## hydrolytic cleavage of the silicon–oxygen bond of the SiGe model compound SiH(GeH3)2-OH by H2O in an aqueous medium, 3 additional explicit water molecules, pure water, associative mechanism
PBE0-D3(BJ)/SMD//B3LYP-D4 results
remark: this method missed its lab check; in ωB97M-V/SMD it lies below a neighboring minimum, so is no barrier from that side
Gibbs activation energy ΔG‡ of TS1 measured from the separate reactants (2 H transfers with formation of the Si-O bond, 25 °C): 75.2 kJ/mol
G(TS2) − ΣG(isolated reactants) for Si–O bond breaking with 2 H transfers at 25 °C: 75.3 kJ/mol

## reaction Hf(CH3O)(MeCp)2(NH2)* → Hf(CH3O)(MeCp)2(NH)* + H* on Hf/N-terminated HfN(100)
RPBE//rev-vdW-DF2 results
remark: this method puts whole depositions too far uphill
reaction energy at infinite separation of the adsorbed species: -0.03 eV

## anatase TiO2(001) hydroxylated to 4.7 terminal OH groups/nm², Hf atom (bonded to 4 Cl, and to 2 O of the surface) of intact adsorbed HfCl4, surface concentration Γ = 0.78 nm⁻²
PBEsol ΔSCF on r²SCAN+rVV10 geometries results
remark: not checked against measurements; the real surface's full reconstruction is left out; less sure for a transition metal in a compound
Hf 4f7/2 core-level shift with respect to Hf bound to 4 Cl atoms in gaseous HfCl4: -1.46 eV

## amorphous WO3, reaction W-O + HCl → W-Cl + H-O of one molecule with one W-O bond, at one 1.93 Å bond picked as typical, with the attacked W bonded to 6 O, and the leaving O to 2 W at an angle of 109° to the bond
transition-state theory on r²SCAN+rVV10 results
remark: not checked against measurements; a learned potential made the glass; its cells are open ones, with large voids; the attacked bond doesn't fully break; no tunnelling or back reaction
log10 of the pre-exponential factor in s⁻¹ at 25 °C, including the zero-point contribution: 12.3
log10 of the pre-exponential factor in s⁻¹ at 400 °C, including the zero-point contribution: 11.8
log10 of the pre-exponential factor in s⁻¹ at 900 °C, including the zero-point contribution: 11.7